First-principles data

With LDA, we obtain for CsMgBr3 (P63/mmc) a harmonic mean of the directional hole effective masses of 1.048 m₀.
Calculations on SnSi₃Ge₄ (Amm2) (-3% (001) biaxial strain) with GFN1-xTB (tight binding) yield a strain energy per atom of 14.41 meV per atom and a half-trace of the in-plane stress tensor (compression negative) of -3.256 GPa.
With PBE, we obtain for SiZrCrN₃ (P3m1) a DOS within ~0.4 eV of EF of 0.239 states/eV per atom and a maximum atom-resolved spin moment of 2.021 μB.
With HSE06@PBE, we obtain for ZrSnSe₄ (I-4) (+3% (001) biaxial strain) a computed Eg of 1.95 eV.
Calculations on SrCaFeBiO6 (F-43m) with PBE yield a DOS within ~0.2 eV of EF of 0.315 states/eV per atom, a spin polarization ratio near the Fermi energy of -80.86 % and a maximum atom-resolved spin moment of 2.434 μB.
With rVV10, we obtain for Cd3Sn2MgS6 (P4mm) a density ρ of 4.259 g/cc, a mean distance to the closest neighbouring atom of 2.658 angstrom, a lattice constant a of 5.057 angstrom, a c lattice constant of 12.07 angstrom and an avg. NN distance at the S site (4 neighbors) of 2.668 angstrom.
Calculations on Mo₃W (P2/m) (under uniaxial strain of +4.5% in the [100] direction, other dimensions fixed) with PET-OMat-S (machine-learned potential) yield a strain energy per atom of 35.19 meV per atom and a uniaxial stress (+ tensile, − compressive) of 14.82 GPa.
Calculations on Cu₂CoPt (R3m) with PBEsol yield a volume per atom of 12.3 A^3/atom.